Computed values

## amorphous In-Ga-Zn oxide (In:Ga:Zn = 4:1:1), In atom (bonded to 5 O; 3.34 Å from the defect) at interstitial H (charge -1; as a hydroxyl; nearest metals In at 2.5 Å, In at 2.7 Å, In at 2.8 Å, In at 3.2 Å and In at 3.3 Å)
LAK on r2SCAN geometries results
remark: such values missed their lab check, which had only other elements; a learned potential made the glass; metals trap two of the electrons, and in HSE06 such forms are almost never as stable as charge +1; includes a lasting rearrangement of the glass
C_Q (e²qQ/h) of ¹¹⁵In: 373 MHz

## C in Fd-3m, Rh on C's site, net spin 1 μB at charge 0 and 0 μB at charge -1
r2SCAN meta-GGA results
remark: the spin is unsure; such values missed their lab check
luminescence band width at 0 K for capture of a hole by the defect with charge -1: 0.22 eV